We ran PET-OMAD-S (machine-learned potential) on ordered Sr0.5Ca0.5Si2 (space group P2/c) and found that its speed of sound (shear waves, polycrystal) is 3.426 km/s and its elastic Debye temperature θ_D is 409.9 K.
When a neutral zinc vacancy defect (v_Zn) in spinel zinc gallate (space group Fd-3m) (28-atom cell, from the pure elements) is calculated with GGA-PBEsol, the E_form is 6.54 eV.
When FeCo3Si4 (space group R3) is calculated with LDA, the net magnetization is 0.08 μB/atom.
We ran HSE06@PBE on B1 silver(I) chloride (110) (9.6 Å film) and found that its ionization potential (IP) is 6.59 eV. As measured, AgCl (Fm-3m) has an ionisation energy of 6 eV (photoemission threshold).
When In2AlAs3 (010) (space group Cc) (6.4 Å film) is calculated with GGA-PBEsol, the CBM depth below vacuum is 4.57 eV.
We ran GGA-PBEsol on FeCoPd4 (space group Cm) and found that its mass density is 11.05 g/cm3, its nearest-neighbor distance averaged over all atoms is 2.586 angstrom, its cell length a is 10.04 angstrom, its unit-cell parameter b is 2.707 angstrom, its c-axis length is 6.199 angstrom and its lattice parameter β (conventional cell) is 105.4 deg.
When w-boron nitride (11-20) (space group P63mc) (7.6 Å film) is calculated with MACE-MPA-0 (machine-learned potential), the surface energy γ is 2.81 J/m^2.
When a bismuth dopant on an arsenic site (Bi_As) in zincblende gallium(III) arsenide (space group F-43m) (1 in 16) is calculated with GGA-PBEsol, the substitution energy E_sub is 1.11 eV.
When an antimony dopant on a tellurium site (Sb_Te) in PbCdSeTe (space group R3m) (1 in 7) is calculated with GGA-PBEsol (remark: doubtful: it includes the strain energy of another functional's geometry), the substitution energy E_sub is 1.14 eV.
We ran PBEsol+D3(BJ) on a neutral zinc vacancy defect (v_Zn) (site 4 of 5) in CaZn5O6 (space group P3m1) (36-atom cell) (remark: doubtful: the moment doesn't fit the electron count, so bands are partly filled on this k-mesh) and found that its calculated largest spacing between adjacent energy levels near the Fermi level is 1.219 eV and its calculated highest occupied to lowest unoccupied eigenvalue gap is 0.000 eV.
When ZnCl2 (space group I-42d) is calculated with HSE06@PBE, the calculated direct gap E_g,dir is 5.643 eV.
When 4H-tin(IV) sulfide is calculated with PET-OMat-S+D3(BJ) (machine-learned potential), the mean atomic volume is 22.7 Å³ per atom.
When ordered SrZr0.5Ti0.5O3 (space group P4/m) is calculated with MACE-MPA-0+D3(BJ) (machine-learned potential), the E_form is -3.41 eV/atom.
When Nb substituting for W in WReO6 (space group Fm-3m) (1 in 4) is calculated with r²SCAN, the cell length a is 7.594 angstrom, the average distance from the dopant site to its 6 nearest neighbors is 1.953 angstrom and the atomic volume change ΔΩ/Ω_0 is 0.872 %.
We ran HSE06@PBE on ordered Cs0.5Rb0.5H (11-20) (space group R-3m) (11.0 Å film) and found that its calculated direct gap E_g,dir is 2.958 eV.
When the (11-20) surface of Ge3C (space group R3m) (3.6 Å film) is calculated with GGA-PBE, the calculated direct gap E_g,dir is 0.755 eV.
We ran GGA-PBE on a (010) film of TiPtSi2 (about 9 Å thick (on the ordered crystal's own axes), with Al for the outermost Si) and found that its E_vac − E_F is 4.51 eV.
We ran GGA-PBE on the (111) surface of L12 Fe3Pt (space group Pm-3m) (4.3 Å film) and found that its nearest-neighbor distance averaged over all atoms is 2.605 angstrom, its separation of the film's two opposite outermost atomic planes is 2.174 angstrom and its minimum nearest-neighbour distance is 2.592 angstrom.
We ran GGA-PBE on a phosphorus dopant on a tellurium site (P_Te) in KBiTe2 (space group R-3m) (under -0.8% of biaxial strain in the (0001) plane, 1 in 14) and found that its substitution energy E_sub is 1.89 eV.
When Ge2SiC (11-20) (space group R3m) (5.3 Å film) is calculated with PET-OMAD-S (machine-learned potential), the surface energy γ is 0.92 J/m^2.
When a two-dimensional structure of WMo2S3Se3 (space group Cm) (1 layer) is calculated with LDA, the calculated direct gap E_g,dir is 1.720 eV.
We ran PBE+D3 on Al3N2As (space group Imm2) and found that its mean density of states in a window of roughly ±0.4 eV centred on E_F is 0.132 states/eV per atom.
When L10 NiFe (110) (3.5 Å film) is calculated with LDA, the E_vac − E_F is 4.64 eV.
When a sheet of As is calculated with MS2, the CBM depth below vacuum is 3.73 eV.